First-principles data

crystal	symmetry	system	method	remark	result
argutite (germanium(IV) oxide)	-	diffusion of interstitial Br, path: the lowest for long-range travel along one line, charge +1	r²SCAN	not checked against measurements	migration barrier 0.75 eV; migration volume ΔV_m = ∂E_m/∂P -0.4 Å3; dE_m/dε for in-plane biaxial strain, (001) plane (ε > 0 in tension) -40 meV/%; (∂E_m/∂ε)_min over orientations, uniaxial stress along [100], tension positive -20 meV/%; maximum strain derivative of the migration barrier over orientations, uniaxial stress along [100] (tensile strain positive) -1 meV/%
MoN	Pnma	Ga migration by the vacancy mechanism, on Mo's site, paired with a vacancy of Mo, axes b < c < a	PBEsol on r2SCAN geometries	not checked against measurements; the perfect host can distort, which makes this less sure; a structure wasn't relaxed in its final electronic state; activation energies built on it missed their lab check	migration barrier within the (100) plane 3.49 eV; upper bound on the migration barrier for three-dimensional diffusion 3.74 eV; peak energy of the highest impurity–vacancy exchange step, measured from the most strongly bound impurity–vacancy pair 1.06 eV
hexagonal zirconium boride	No. 191	Au diffusion by exchange with a vacancy, substituting for Zr, as a complex with a vacant Zr site	RPBE on r2SCAN geometries	not checked against measurements; activation energies built on it missed their lab check	migration barrier within the (001) plane 4.64 eV; upper bound on the migration barrier for three-dimensional diffusion 7.87 eV; peak energy of the highest impurity–vacancy exchange step, measured from the most strongly bound impurity–vacancy pair 4.64 eV
diffusion of the interstitial O along the coincidence interface of Al3Sc(111) with Ru(0001)	-	matched at 3:13 surface cells, rotated by 16.1°, Ru strained by 2.7% and 2.7%	RPBE	the same calculation in r2SCAN missed its lab check; an idealized interface	migration energy along [10-1] 0.50 eV; migration energy along [-12-1] 0.50 eV; minimum migration barrier over directions, relative to the bulk value -0.02 eV; migration barrier in the easiest direction minus the bulk's, plus the segregation energy -0.49 eV
hexagonal tantalum diboride	No. 191	Re diffusion by exchange with a vacancy, substituting for Ta, as a complex with a vacant Ta site	PBEsol on r2SCAN geometries	not checked against measurements; activation energies built on it missed their lab check	migration barrier within the (001) plane 5.26 eV; upper bound on the migration barrier for three-dimensional diffusion 8.09 eV; peak energy of the highest impurity–vacancy exchange step, measured from the most strongly bound impurity–vacancy pair 4.13 eV
cubic columbium carbide	No. 225	diffusion of interstitial Ir	r²SCAN	not checked against measurements	migration barrier in all three dimensions 1.75 eV; solution energy at the highest saddle point, relative to bulk Ir 9.67 eV; energy of the true interstitial relative to the lowest-energy configuration, in which it occupies a host site 0.16 eV; migration barrier for purely interstitial diffusion, without occupying a host lattice site 1.59 eV
hexagonal tantalum(III) nitride	No. 187	Os diffusion by exchange with a vacancy, substituting for N, as a complex with a vacant N site	optB86b-vdW on r2SCAN geometries	not checked against measurements; activation energies built on it missed their lab check	migration barrier within the (001) plane 3.77 eV; upper bound on the migration barrier for three-dimensional diffusion 4.64 eV; peak energy of the highest impurity–vacancy exchange step, measured from the most strongly bound impurity–vacancy pair 1.87 eV
orthorhombic molybdenum hemicarbide	No. 60	diffusion of interstitial Be, a < c < b	r²SCAN	not checked against measurements	migration barrier within the (010) plane 2.03 eV; migration barrier in all three dimensions 2.17 eV; solution energy at the highest saddle point, relative to bulk Be 3.73 eV
hexagonal molybdenum monocarbide	No. 187	diffusion of interstitial Mn	optB86b-vdW on r2SCAN geometries	not checked against measurements	migration barrier within the (001) plane 1.47 eV; upper bound on the migration barrier for three-dimensional diffusion 3.28 eV; solution energy at the highest saddle point, relative to bulk Mn 7.15 eV
cubic hafnium(III) nitride	No. 225	Ca diffusion by exchange with a vacancy, substituting for Hf, as a complex with a vacant Hf site	RPBE on r2SCAN geometries	not checked against measurements; activation energies built on it missed their lab check	migration barrier in all three dimensions 4.41 eV; peak energy of the highest impurity–vacancy exchange step, measured from the most strongly bound impurity–vacancy pair 3.34 eV
cubic IrAl	No. 221	Mn diffusion by exchange with a vacancy, substituting for Ir, as a complex with a vacant Ir site	r²SCAN	not checked against measurements; the ideal crystal is unstable in this method; an upper bound; activation energies built on it missed their lab check	migration barrier in all three dimensions 4.87 eV; peak energy of the highest impurity–vacancy exchange step, measured from the most strongly bound impurity–vacancy pair 2.32 eV
diffusion of the interstitial Al along the Σ3 (111)[1-10] symmetric tilt grain boundary in rock-salt TiN	-	-	r²SCAN	not checked against measurements	migration energy along [1-10] 1.73 eV; migration energy along [11-2] 1.73 eV; minimum migration barrier over directions, relative to the bulk value -0.16 eV; migration barrier in the easiest direction minus the bulk's, plus the segregation energy -0.38 eV
cubic zirconium(IV) carbide	No. 225	In diffusion by exchange with a vacancy, substituting for C, as a complex with a vacant C site	PBEsol on r2SCAN geometries	not checked against measurements; activation energies built on it missed their lab check	migration barrier in all three dimensions 3.39 eV; peak energy of the highest impurity–vacancy exchange step, measured from the most strongly bound impurity–vacancy pair 2.10 eV
hexagonal hafnium diboride	No. 191	diffusion of interstitial Al	r²SCAN	not checked against measurements	migration barrier in all three dimensions 4.33 eV; energy of the true interstitial relative to the lowest-energy configuration, in which it occupies a host site 4.01 eV; migration barrier for purely interstitial diffusion, without occupying a host lattice site 0.33 eV
cubic tantalum(IV) carbide	No. 225	diffusion of interstitial Cd	r²SCAN	not checked against measurements	migration barrier in all three dimensions 2.90 eV; solution energy at the highest saddle point, relative to bulk Cd 15.05 eV; energy of the true interstitial relative to the lowest-energy configuration, in which it occupies a host site 1.20 eV; migration barrier for purely interstitial diffusion, without occupying a host lattice site 1.70 eV
cubic rhodium aluminide	No. 221	Fe diffusion by exchange with a vacancy, substituting for Al, as a complex with a vacant Al site	optB86b-vdW on r2SCAN geometries	not checked against measurements; activation energies built on it missed their lab check	migration barrier in all three dimensions 2.52 eV; peak energy of the highest impurity–vacancy exchange step, measured from the most strongly bound impurity–vacancy pair 2.52 eV
hexagonal dipalladium silicide	No. 189	Mo diffusion by exchange with a vacancy, substituting for Pd, as a complex with a vacant Pd site	r²SCAN	not checked against measurements; activation energies built on it missed their lab check	migration energy along [001] 1.50 eV; upper bound on the migration barrier for three-dimensional diffusion 1.57 eV; peak energy of the highest impurity–vacancy exchange step, measured from the most strongly bound impurity–vacancy pair 1.41 eV
NbN	P-6m2	Be migration by the interstitial mechanism	r²SCAN	not checked against measurements	migration barrier within the (001) plane 5.10 eV; upper bound on the migration barrier for three-dimensional diffusion 5.44 eV; solution energy at the highest saddle point, relative to bulk Be 7.25 eV
Ru2Al3	I4/mmm	Ni migration by the vacancy mechanism, on Ru's site, paired with a vacancy of Ru	PBEsol on r2SCAN geometries	not checked against measurements; an upper bound; activation energies built on it missed their lab check	migration barrier within the (001) plane 3.29 eV; upper bound on the migration barrier for three-dimensional diffusion 6.07 eV; peak energy of the highest impurity–vacancy exchange step, measured from the most strongly bound impurity–vacancy pair 2.62 eV
hexagonal niobium diboride	No. 191	diffusion of interstitial Al	PBEsol on r2SCAN geometries	not checked against measurements	migration barrier within the (001) plane 3.45 eV; upper bound on the migration barrier for three-dimensional diffusion 3.75 eV; solution energy at the highest saddle point, relative to bulk Al 11.66 eV; energy of the true interstitial relative to the lowest-energy configuration, in which it occupies a host site 3.53 eV; migration barrier for purely interstitial diffusion, without occupying a host lattice site -0.08 eV
hexagonal tantalum disilicide	No. 180	Ir diffusion by exchange with a vacancy, substituting for Ta, as a complex with a vacant Ta site	PBEsol on r2SCAN geometries	not checked against measurements; an upper bound; a lower path may be missing; activation energies built on it missed their lab check	migration barrier in all three dimensions 5.85 eV; peak energy of the highest impurity–vacancy exchange step, measured from the most strongly bound impurity–vacancy pair 4.32 eV
hexagonal tungsten monocarbide	No. 187	Rh diffusion by exchange with a vacancy, substituting for W, as a complex with a vacant W site	RPBE on r2SCAN geometries	not checked against measurements; activation energies built on it missed their lab check	migration barrier within the (001) plane 3.84 eV; upper bound on the migration barrier for three-dimensional diffusion 4.15 eV; peak energy of the highest impurity–vacancy exchange step, measured from the most strongly bound impurity–vacancy pair 3.53 eV
diffusion of the pair of substitutional Cl and a vacancy on Si sites along the (101) twin boundary in C54 TiSi2	-	a < b < c	r²SCAN	not checked against measurements	migration energy along [010] 2.54 eV; migration energy along [-101] 2.48 eV; minimum migration barrier over directions, relative to the bulk value 1.32 eV; migration barrier in the easiest direction minus the bulk's, plus the segregation energy -0.12 eV
trigonal Ni2Al3	No. 164	Be diffusion by exchange with a vacancy, substituting for Al, as a complex with a vacant Al site	PBEsol on r2SCAN geometries	not checked against measurements; an upper bound; activation energies built on it missed their lab check	migration barrier within the (001) plane 0.97 eV; upper bound on the migration barrier for three-dimensional diffusion 1.12 eV; peak energy of the highest impurity–vacancy exchange step, measured from the most strongly bound impurity–vacancy pair 0.97 eV
hexagonal Ti2AlN	No. 194	diffusion of interstitial Mn	PBEsol on r2SCAN geometries	not checked against measurements	migration barrier within the (001) plane 0.26 eV; solution energy at the highest saddle point, relative to bulk Mn 2.81 eV
diffusion of the pair of substitutional S and a vacancy on Cu sites along the coincidence interface of Al-terminated θ-CuAl2(001) with TiN(001)	-	periodic interface cell with 1:4 surface cells, 0° between the lattices, TiN strain 0.3% × 0.3%	GGA-PBEsol	the same calculation in r2SCAN missed its lab check; an idealized interface; a path might leave an antisite behind; a lower path may exist	migration energy along [010] 1.80 eV; migration energy along [-100] 1.80 eV
tetragonal moly disilicide	No. 139	V_Mo–V_Si complex	RPBE	the same calculation in r2SCAN missed its lab check on diffusion in compounds; a lower path may exist; uses lower magnetic states in which it wasn't relaxed	E_m in the basal plane 3.63 eV; E_m (⊥ c) from the lowest metastable minimum on the path 3.31 eV; c-axis migration barrier 4.51 eV
diffusion of the pair of substitutional Ti and a vacancy on Cu sites in bulk θ-CuAl2	-	-	RPBE	not checked against measurements; the defect's lowest form includes an antisite, and might come apart; a path might leave an antisite behind	migration energy 0.93 eV
cubic wolfram	No. 223	diffusion of interstitial Ni	RPBE on r2SCAN geometries	not checked against measurements; activation energies built on it missed their lab check	migration barrier in all three dimensions 0.59 eV
diffusion of the pair of substitutional Zn and a vacancy on Ni sites along the Σ3 (112)[1-10] symmetric tilt grain boundary in CsCl-type NiAl	-	-	GGA-PBEsol	not checked against measurements; a path might leave an antisite behind; a lower path may exist	migration energy along [1-10] 2.34 eV; migration energy along [11-1] 2.96 eV; minimum migration barrier over directions, relative to the bulk value -0.34 eV; migration barrier in the easiest direction minus the bulk's, plus the segregation energy -0.81 eV
hexagonal osmium	No. 194	Cd diffusion by exchange with a vacancy, substituting for Os, as a complex with a vacant Os site	PBEsol on r2SCAN geometries	not checked against measurements	migration barrier within the (001) plane 3.27 eV; upper bound on the migration barrier for three-dimensional diffusion 3.44 eV; peak energy of the highest impurity–vacancy exchange step, measured from the most strongly bound impurity–vacancy pair 1.28 eV; solute–vacancy binding enthalpy at 0 K (positive when the pair is bound) 0.68 eV
OsAl	Pm-3m	Mn migration by the vacancy mechanism, on Al's site, paired with a vacancy of Al	r²SCAN	not checked against measurements; activation energies built on it missed their lab check	migration barrier in all three dimensions 5.03 eV; peak energy of the highest impurity–vacancy exchange step, measured from the most strongly bound impurity–vacancy pair 5.03 eV